Calculated properties

crystal, space group, case, theory, remark, result
TaNb2MoCo8, "P3m1, No. 156", at 10 GPa, PBEsol, doubtful, net magnetic moment μ 0.06 μB/atom
Mg3Hg2S5, I-4m2, on the lattice of Mg3Hg2Se5, PBEsol, -, θD from the mean sound velocity 244.5 K